| formula | symmetry | method | enthalpy of formation [eV/atom] |
|---|---|---|---|
| MgBrAt | C2/m | PET-MAD-S 1.6+D3(BJ) (machine-learned potential) | -1.48 |